Computed values

compound, symmetry, case, theory, remark, result
H at the Σ7 (321)[-111] symmetric tilt grain boundary in bcc W, -, 0.94 nm² per solute atom, r2SCAN meta-GGA, this method missed its lab check, segregation energy from an interstitial site in bulk W (negative if bound) (most stable site) -1.01 eV
MgO, Fm-3m, "B on Mg's site next to a vacancy of O, charge +1, Cs symmetry, atom: the defect's B, with 2 O and 3 Mg as neighbours", r2SCAN meta-GGA, -, "single-atom (Einstein) wavenumber (stiffest axis, with all other atoms held) 845 cm-1; single-atom (Einstein) wavenumber (middle axis, with all other atoms held) 758 cm-1; single-atom (Einstein) wavenumber (softest axis, with all other atoms held) 501 cm-1"
pristine Al(110) after an uptake of 8.9 F atoms nm⁻², -, "recoil ejection of AlF from the surface, outward-normal kick to the whole AlF group incl. shared ligands, 7 Al-Al and 1 F-Al bonds to the surface, Al 4.31 Å below the highest atom, 0.90 nm² cell, 0 K, single trajectory at 6.032 eV recoil", r2SCAN molecular dynamics, -, kinetic energy of the AlF along the normal (at 206.67 fs) 0.09 eV; kinetic energy of the AlF along the normal (at 321.09 fs) 0.02 eV; kinetic energy of the AlF along the normal (at 422.43 fs) 0.16 eV; kinetic energy of the AlF along the normal (at 474.73 fs) 0.30 eV; kinetic energy of the AlF along the normal (at 517.23 fs) 0.34 eV; kinetic energy of the AlF along the normal (at 559.73 fs) 0.45 eV
a Ga vacancy near the interface of Si3N4 on the polar faces of Al0.25Ga0.75N, -, "5.8 Å into the Al0.25Ga0.75N from interface 1, the metal face, (0001), of Al0.25Ga0.75N against Si3N4, at a site bonded to 4 N", HSE06 hybrid DFT, one site in one model; the defect moves or rebonds away from this site; this method missed its lab check, transition level above valence band of amorphous Si3N4 (+3/0) 0.21 eV; transition level below conduction band of amorphous Si3N4 (+3/0) 4.23 eV
clean Pt(111) surface, -, "C atom (bonded to 3 H and O) of intact adsorbed MeOH, adsorbate coverage of 0.94 per nm²", r2SCAN on r2SCAN+rVV10 geometries, -, "Bader charge of C (ground state) 0.41 e; Bader charge of C (with the core hole, counting its charge) -0.64 e; adsorbate's gain of Bader electrons with the core hole (which overstates the charge transfer) 0.34"
zircon-type ZrSiO4, -, Ru_i, DD-RSH-CAM, a lower state may be missing; less sure for a partly filled d or f shell; a charge may not be stable; the carriers may be the host's own; this method missed its lab check, transition level above valence band (-2/-3) 7.68 eV; transition level below conduction band (-2/-3) 0.32 eV; transition level above valence band (-3/-4) 7.77 eV; transition level below conduction band (-3/-4) 0.23 eV
amorphous indium zinc oxide with an atomic In:Zn ratio of 2:1, -, "O atom (bonded to 4 In; 3.13 Å from the defect) at an O vacancy holding two H (charge +2; as one H on metal and a hydroxyl; the missing O was bonded to 4 In; nearest metals In at 1.9 Å, In at 2.0 Å, In at 2.4 Å, In at 2.6 Å and In at 3.3 Å)", r2SCAN meta-GGA, such values missed their lab check; a learned potential made the glass; includes a lasting rearrangement of the glass, quadrupole coupling C_Q of ¹⁷O 2.32 MHz; field-gradient asymmetry η 0.45
GaAs, F-43m, "As vacancy at the Ga core of the Lomer edge dislocation, Burgers vector 1/2⟨110⟩, line along ⟨110⟩, glide plane (001), core structure: 5/7 ring, one defect per 16.0 Å of line", r2SCAN meta-GGA, "this method missed its lab check in Si; may be much too strong, as the cell's other dislocations add to the shear; the clean dislocation would itself be charged; includes the potential of a charged line, which depends on the cell; the crystal between the cell's cores is strongly sheared", "binding energy to the dislocation (positive if they attract, charge +1) 2.25 eV"